First-principles data

DFT (PBEsol) gives PbSnMgS3 (I4mm) a ρ_calc of 5.394 g/cm3, a mean nearest-neighbour (NN) spacing of 2.597 Å, a length of lattice vector a of 4.023 Å, a lattice constant c of 16.98 Å and an average of the 6 shortest interatomic distances from the Mg site of 2.732 Å.
DFT (PBEsol) predicts that W3MoO12 (P4/mmm) has a cell volume per atom of 13.7 Å³ per atom.
HSE06@PBE predicts that tetragonal WO3 (P4/ncc) has a theoretical min. direct gap of 2.815 eV. In the lab, WO3 (P21/c) shows a smallest direct gap of 3.5 eV (direct optical gap, photoelectrochemical).
WC gives GeSi3C3Sn (P3m1) (at 3 GPa) a DOS near EF (about ±0.4 eV) of 0.160 states/eV per atom.